| compound | space group | system | method | remark | principal ¹⁴N hyperfine value (smallest in size) [MHz] | principal ¹⁴N hyperfine value (middle in size) [MHz] | principal ¹⁴N hyperfine value (largest in size) [MHz] | core-polarization part of the isotropic ¹⁴N hyperfine coupling [MHz] |
|---|---|---|---|---|---|---|---|---|
| beta-trisilicon tetranitride | - | substitutional mercury on the silicon site, charge 0, spin 1, about Cs symmetry, nucleus: N with 3 Si at 1.72 to 1.73 Å, 4.79 Å from the atom with the most spin, mean of 2 alike | HSE06 | - | 0.64 | 0.68 | 5.77 | -1.61 |
| boron nitride | F$\bar{4}$3m, no. 216 | defect pair of an interstitial hydrogen atom and an interstitial hydrogen atom, charge +1, spin 1/2, about C3v symmetry, nucleus: N with 4 B at 1.56 to 1.61 Å and 1 H at 1.68 Å, 1.68 Å from the atom with the most spin, mean of 3 alike | HSE06 | this charge is never the stable one | 11.6 | 11.8 | 23.5 | -3.34 |
| aluminium nitride | - | defect pair of substitutional sulfur on the nitrogen site and a vacancy on the aluminum sublattice, charge -1, spin 1/2, about C1 symmetry, nucleus: N with 4 Al at 1.88 to 1.90 Å, 2.89 Å from the atom with the most spin, the lower in isotropic coupling's size of 2 such | HSE06 | - | 1.86 | 1.87 | 7.37 | -1.64 |
| wurtzite GaN | P63mc | Re on Ga's site, charge +1, spin 1/2, about Cs symmetry, nucleus: N with 1 Re at 1.93 Å and 3 Ga at 1.98 to 2.00 Å, 1.93 Å from the atom with the most spin, mean of 2 alike | HSE06 | - | 3.05 | -4.38 | -5.08 | -1.40 |
| ordered Hf$_{0.5}$Zr$_{0.5}$O$_2$ | Pc, no. 7 | defect pair of substitutional aluminum on the hafnium site and substitutional nitrogen on the oxygen site, polar orthorhombic phase, Hf and Zr in alternate (001) planes, charge +1, spin 1/2, on the O site with 2 Hf and 1 Zr at a mean 2.11 Å, about C1 symmetry, nucleus: N with 1 O at 1.40 Å, 1 Al at 1.93 Å and 1 Zr at 2.36 Å, part of the defect and with the most spin | HSE06 | - | -8.01 | -10.1 | 117 | -42.2 |